* oxygen on Rh(111), after 1000 L of O2 at 250 K: kinetic Monte Carlo on r²SCAN (VASP, hop ceiling: 10) oxygen surface coverage 0.49 ML
* O* on Pt_ML/Ru(0001) after O2 exposure (10 L, T = 450 K): kinetic Monte Carlo on the mean of r²SCAN and BEEF-vdW oxygen surface coverage 0.00 ML
* O/Pd(111) system after a total O2 exposure of 30 L at T = 400 K: kinetic Monte Carlo on PET-MAD (a learned potential) oxygen surface coverage 0.62 ML
* O/Ru(0001) system after a total O2 exposure of 10 L at T = 300 K: kinetic Monte Carlo on BEEF-vdW (VASP) oxygen surface coverage 0.68 ML